First-principles data

NaBiZr2O6 (Pmm2) by DFT (PBEsol) -> ρ_calc 6.001 g/cm3, mean distance to the closest neighbouring atom 2.108 angstrom, a-axis length 4.054 angstrom, b lattice parameter 8.291 angstrom, lattice parameter c 4.202 angstrom, avg. NN distance at the Bi site (8 neighbors) 2.619 angstrom
V₄Cu₂O₁₁ (C2/m) by DFT (PBE) -> ρ_calc 4.321 g/cm3, mean distance to the closest neighbouring atom 1.752 angstrom, a-axis length 14.95 angstrom, b lattice parameter 3.461 angstrom, lattice parameter c 9.004 angstrom, conventional-cell β 123.3 °